## Cd<sub>2</sub>Hg<sub>4</sub>Se<sub>3</sub>S<sub>3</sub> in P1
B1WC results
remark: doubtful: it includes the strain energy of another functional's geometry
energy relative to the composition-weighted average of CdHg<sub>2</sub>Se<sub>3</sub> and CdHg<sub>2</sub>S<sub>3</sub> in their Cc forms: 6.991 meV atom⁻¹